Computed values

* InGaZnO4 (amorphous), Zn atom (bonded to 4 O at 1.95 to 2.03 Å), pristine, quenched model 1: HSE06 on r2SCAN geometries (remark: such values missed their lab check; a learned potential made the glass) C_Q(⁶⁷Zn) 24.3 MHz
* α-cristobalite SiO2(101) with 4.9 single silanols per nm², N atom (in C7H13N2Zr; bonded to 2 C and Zr) of the adsorbed product of the step O-Zr(C5H5)(NMe2)2* + NH3 → O-Zr(C5H5)(NH2)(NMe2)* + HNMe2 (earlier: ZrCp(NMe2)3 binds at O-H and loses NMe2 as HNMe2), coverage 0.61 per nm²: PBEsol ΔSCF on r2SCAN+rVV10 geometries (remark: not checked against measurements; the product may have lower forms) N 1s core-level shift relative to N bonded to 2 C and Zr in gas-phase ZrCp(NMe2)3 0.52 eV
* Hf(NEt2)4 adsorbed on hydroxylated monoclinic HfO2(-111), with 2.3 terminal OH and 2.3 bridging OH per nm², coverage 0.57 per nm², reacted: HfC16H41N4 (with H from the surface, on O): ωB97M-V//r2SCAN+rVV10 (remark: not checked against measurements; other products may be lower) adsorption energy of the reacted state relative to the gas-phase molecule (negative if exothermic) -2.49 eV
* Ru(0001), with a full layer of H in fcc hollows, butanethiol adsorbed, 1.01 nm² cell: transition-state theory on rev-vdW-DF2//r2SCAN+rVV10 (remark: not checked against measurements) Arrhenius desorption activation energy of the intact molecule at 250 °C 0.46 eV, log10(k_des/s⁻¹) for molecular desorption at 150 °C 11.4, log10(k_des/s⁻¹) for molecular desorption at 250 °C 12.5